First-principles data

1. MnCuKTe<sub>2</sub> in P4/nmm: DFT-r2SCAN formation energy -0.63 eV/atom
2. SiHS in P6<sub>4</sub>, spin polarisation off: DFT-r2SCAN formation energy -0.35 eV/atom
3. IrCoFe in I4mm: DFT-PBE formation energy 0.02 eV/atom
4. Au3Al4 in I-43d: DFT-PBE formation energy -0.31 eV/atom